OH-terminated α-cristobalite SiO2(101) with 4.9 single Si-OH groups per nm², band of the O-H stretch of OH bonded to Si (one mode per cell) at the reacting site after the step O-MoOCl3* + H2S → O-MoOCl2(SH)* + HCl (earlier: MoOCl4 binds at O-H and loses Cl as HCl), supercell cross-section 1.6 nm² | GGA-PBEsol (remark: not checked against measurements; the product may have lower forms; rough, from few k-points) | IR intensity per cell summed over both in-plane directions: 11 km/mol
clean bixbyite Y2O3(111) surface, C atom (in CHO2; bonded to H and 2 O) of reacted HCOOH (split into CHO2 (on Y) and H (on O)), 0.52 nm⁻² coverage | r2SCAN ΔSCF on r2SCAN+rVV10 geometries (remark: its lab check passed, but had no case like this; other products may be lower; less sure, as electrons probably drifted into a level that the hole pulls down) | BE(C 1s) relative to E_vac of the surface prior to adsorption (single-line experimental calibration): 293.56 eV
transition state of the gas-phase protolysis MoO2(acac)2 + HI → MoO2(acac)I + Hacac, singlet path; Hacac: acetylacetone (enol), acac: acetylacetonate | ωB97X-D3(BJ) | magnitude of the imaginary wavenumber: 34 1/cm | total Hirshfeld charge of the reactant 1 fragment: 0.40 e
monoclinic HfO2 [P21/c], Nb on Hf's site next to S on O's site, charge +1, on the O site with 3 Hf at 2.04 to 2.14 Å | r²SCAN | Bader charge on a single O atom at 3.1 Å from the defect centre: -1.29 e | Bader charge on a single Hf atom at 3.3 Å from the defect centre: 2.66 e | Bader charge on a single Hf atom at 3.4 Å from the defect centre: 2.56 e | O Bader charge (mean of 3 atoms, 3.4 Å from defect centre): -1.35 e | O Bader charge (mean of 2 atoms, 3.8 Å from defect centre): -1.29 e | Bader charge on a single Hf atom at 4.3 Å from the defect centre: 2.66 e